formula & space group & case & theory & result \\
\hline
CsRu(PO4)2 & P-3c1 & - & DFT-r2SCAN & theoretical band gap 0.90 eV \\
delta-Ni2Al3 & P-3m1 & (01-11) surface, no spin & DFT-r2SCAN & surface energy 1.84 J/m² \\
α-Li5GaO4 & - & - & DD-r²SCANH with spin-orbit coupling & theoretical band gap 7.69 eV \\
silver vanadium chloride (AgVCl6) & Fddd & - & r²SCAN+rVV10 & density 3.25 g/cm³; energy above competing phases 20 meV/atom; cohesive energy 3.11 eV/atom \\
lithium platinum germanide (LiPtGe4) & I4/mcm & spin-restricted & DFT-r2SCAN & energy of formation -0.16 eV per atom \\
Cs3Sr2CaBi3 & Pmmn & - & r²SCAN+rVV10 & volume 47.6 Å³ per atom \\
TlCa2SbTe4 & R3m & - & DFT-r2SCAN & bulk modulus 28 GPa \\
Na6OTe2 & Fm-3m & - & r²SCAN+rVV10 & density 3.11 g/cm³; energy above competing phases 62 meV/atom; cohesive energy 2.76 eV/atom \\